crystal	space group	case	functional	remark	result
amorphous oxide with a metal composition of In:Ga:Zn = 2:1:1	-	O atom (of those within 4 Å) whose 1s level changes most at an O vacancy holding one H (charge -1; with two electrons trapped on metals)	LAK ΔSCF on r2SCAN geometries	not checked against measurements; a learned potential made the glass; most sites may ionize in a larger cell; some sites aren't minima in HSE06; some sites include a lasting rearrangement of the glass; most sites are probably less stable than at charge +1	site-to-site variation (1σ) in the O 1s core-level shift across 34 sites 0.45 eV
fourth transition state in the aqueous cleavage of the Si-Si bond of Si(OH)3-SiF3 (a cluster model of silicon) by OH⁻	-	3 further explicit waters, etchant at 1 mol/L, associative path; at this point: Si-O forms and 2 H transfers	B3LYP-D4/C-PCM	-	r(Si–Si_leaving) 4.193 Å; imaginary frequency magnitude 638 cm-1
*HCOOH → *COOH + *H on CH2CHCH2*-precovered Ru(0001), 2.9 CH2CHCH2* nm⁻²	-	1.02 nm² surface supercell	rev-vdW-DF2	this method missed its lab check on clean surfaces' barriers; any barrier to entering the layer is left out	transition-state energy referenced to the vapour-phase reactant -0.49 eV
single Ge-for-Si substitution 5.0 Å under the mixed Si–Ti termination of TiSi(210)	-	lattice constants b < c < a	rev-vdW-DF2	-	h_Ge above the clean-surface top atomic plane -4.97 Å; off-site relaxation distance of germanium 0.05 Å; shortest Ge–Si distance 2.45 Å; shortest Ge–Ti distance 2.56 Å; Bader net atomic charge Q(Ge) -1.15 e; largest atomic displacement in the host lattice 0.05 Å
gaseous Sn(NMe2)2	-	name: bis(dimethylamido)tin	binary-encounter-Bethe (BEB) theory on G0W0 levels//ωB97X-D3(BJ)	not checked against measurements	Maxwellian-averaged ionization rate coefficient at an electron temperature of 2 eV 1.2e-15 m³/s; Maxwellian-averaged ionization rate coefficient at an electron temperature of 3 eV 7.1e-15 m³/s; Maxwellian-averaged ionization rate coefficient at an electron temperature of 5 eV 3.8e-14 m³/s; Maxwellian-averaged ionization rate coefficient at an electron temperature of 10 eV 1.7e-13 m³/s
alpha-CaF2	-	point defect Rh_Ca	r2SCAN	the spin is unsure	unpaired electron count at charge +3 0.0; unpaired electron count at charge +2 1; unpaired electron count at charge +1 0.0; unpaired electron count at charge 0 3; unpaired electron count at charge -1 2; unpaired electron count at charge -2 1
3C-SiC	F-43m	point defect Si_C, spin-polarized, total moment 1 μB at charge state +1 and 0 μB at charge state 0	HSE06	the carrier changes its orbital on the way; such barriers missed their lab check, and real ones can be far lower	ΔEb for electron capture, q = +1 (classical, from potential energy curves along the configuration coordinate) 1.23 eV; Marcus electron-capture barrier, q = +1 1.75 eV; Marcus barrier for valence-band hole capture by the 0 charge state 0.00 eV
amorphous indium zinc oxide with an atomic In:Zn ratio of 5:1	-	In atom (bonded to 5 O; 3.23 Å from the defect) at two interstitial H from a split H2 (charge 0; as one H on metal and a hydroxyl; the metals nearest to either H are In at 1.8 Å, Zn at 2.3 Å, In at 2.6 Å, In at 2.8 Å and In at 3.2 Å)	r2SCAN	not checked against measurements; a learned potential made the glass; with the core hole its sign may differ	initial-state ΔBE(In 1s) vs. the In mean in the defect-free film -0.04 eV; change in the atom's initial-state In 1s binding energy on introducing the defect 0.02 eV